First-principles data

ωB97X-D3(BJ) predicts that gaseous GaCl(NEt2)⁻ (singlet, anion of: chloro(diethylamido)gallium) has a Ga-Cl distance of 2.409 Å, a Ga-N distance of 1.937 Å and a Cl-Ga-N angle of 96 degrees. ωB97X-D3(BJ) gives gaseous GaCl2I⁺ (doublet, cation of: dichloroiodogallium) a Ga-Cl distance (center to ligand) of 2.063 Å, a Ga-I distance of 2.619 Å, a Cl-Ga-Cl angle of 144 degrees and a Cl-Ga-I angle of 108 degrees. PBE0-D3(BJ) predicts that gaseous GaCl2(OPh) has a Ga-Cl distance (centre to ligand) of 2.099 Å, a Ga-O distance (centre to ligand) of 1.763 Å, an intrinsic atomic orbital charge on the central Ga of 0.99 e and a Bader charge on the central Ga of 1.71 e. ωB97X-D3(BJ) gives gaseous GaCl2(NC4H8) (name: dichloro(pyrrolidino)gallium) a Ga-Cl distance (center to ligand) of 2.124 Å, a Ga-N distance of 1.787 Å, a Cl-Ga-Cl angle of 119 degrees and a Cl-Ga-N angle of 121 degrees.